First-principles data

| compound | symmetry | method | result |
|---|---|---|---|
| Co3PtNi2 | P3m1 | PBEsol+SOC | density of states N(E) averaged over approximately EF ± 0.2 eV 1.132 states/eV per atom; maximum atom-resolved spin moment 1.786 μ_B; magnitude of the largest atomic orbital magnetic moment 0.086 μ_B |
| Ti2MoNbC4 | P4mm | r²SCAN | density of states N(E) averaged over approximately EF ± 0.2 eV 0.347 states/eV per atom |